DFT results

Q: What does PBEsol on HSE06 geometries give for La on Zr's site next to Y on Zr's site in monoclinic ZrO2 (P21/c) (charge -1, spin 1/2, about C1 symmetry, nucleus: Zr with 7 O at 2.02 to 2.37 Å, 2.08 Å from the atom with the most spin) (remark: this charge is never the stable one)?
A: The quadrupole coupling eQVzz/h of ⁹¹Zr is -45.4 MHz and the net spin on the atom (in its Voronoi cell) is -0.011 electrons.

Task: estimate the DD-PBE0 on HSE06 geometries result for C on O's site next to W on Hf's site in HfZrO4 (Pc) (polar orthorhombic phase, Hf and Zr in alternate (001) planes, charge -1, spin 1/2, on the O site with 1 Hf and 2 Zr at a mean 2.11 Å, about C1 symmetry, nucleus: Zr with 7 O at 2.04 to 2.24 Å, 3.41 Å from the atom with the most spin) (remark: not checked against measurements).
Answer: quadrupole coupling eQVzz/h of ⁹¹Zr -19.3 MHz